Calculated properties

Within rev-vdW-DF2//r2SCAN+rVV10, the reaction Hf* + 4 F* + 2 C2H6(g) → Hf vacancy + HfF2(C2H5)2(g) + 2 HF(g) at a top Hf atom (originally bonded to 6 F; already out on the surface, 6.3 Å from its lattice site) on fluorinated m-HfO2(-111), F areal density 18.3 × 10¹⁴ cm⁻² (in a rebuilt form of the surface, 1.31 nm² cell) (remark: r2SCAN+rVV10 missed its lab check on which materials etch; the surface has many rebuilt forms, and lower ones may exist; the surface is metastable, as it has a lower form) is found to have an overall reaction energy per atom removed of 6.73 eV.
Within HSE06-D3(BJ)//r2SCAN+rVV10, the reaction Ga* + 3 F* + 3 SiBr4(g) → Ga vacancy + GaBr3(g) + 3 SiFBr3(g) at a top Ga atom (originally bonded to 5 F) on GaF3(01-12) at its fivefold site (2.01 nm² cell) (remark: r2SCAN+rVV10 missed its lab check on which materials etch) is found to have an overall reaction energy per atom removed of 1.20 eV.